According to PET-OMat-S (machine-learned potential), orthorhombic Cd2HgSnS4 [Pmm2, No. 25] has a volume of 28 Å³ per atom.